- Ag3FeCl2F6 (C2/m): r2SCAN+U F 2p PDOS per atom integrated over occupied states 5.7, normalized first moment of the occupied F 2p projected density of states about EF -3.48 eV